At the WC level, Sc2InSbO6 [R3] shows an energy of formation of -2.60 eV/atom.
At the r²SCAN+D3(BJ) level, TiWS3Se [R3m] shows a density of states within about 0.2 eV of the Fermi level of 0.354 states/eV per atom.
According to r²SCAN, TiAgF6 [Fm-3m] has a density of states within about 0.2 eV of the Fermi level of 0.679 states/eV per atom.
At the PET-MAD-S 1.6 (machine-learned potential) level, Li2BaAsP [I4mm] (remark: without LO-TO splitting) shows a top optical phonon of 390 cm-1.
At the r²SCAN+D3(BJ) level, XeF2 [I4/mmm] (uniaxial strain ε = -0.75% along [001]) shows a mean electron mass of 1.35 m_e.
According to PBEsol, La3Cr2N6 [I4/mmm] (spins alternating (110) planes) has a net moment of 0.00 μB/atom.
According to HSE06, Cd2GaBiO6 [R3] has a theoretical smallest direct gap of 1.478 eV and a hole mass (harmonic mean over directions) of 2.228 m_e.
According to r²SCAN+D3(BJ), ordered Hf0.25Ti0.25Zr0.5Se2 [C2] has a theoretical smallest direct gap of 0.550 eV.
According to PBEsol, ordered Ta0.25Nb0.75N [C2/c] has a theoretical band gap of 0.00 eV.
At the MS1 level, CuPt-ordered In2AsSb [R3m] shows a density of states within about 0.4 eV of the Fermi level of 0.059 states/eV per atom.
At the SevenNet-l3i5+D3(BJ) (machine-learned potential) level, ordered Rb0.5K0.5HI2 [I422] (uniaxial strain ε = +3% along [100]) shows a volume of 34.8 Å³/atom.
According to r²SCAN, Li3AcSb2 [P-3m1] has a mean electron mass of 0.28 m_e.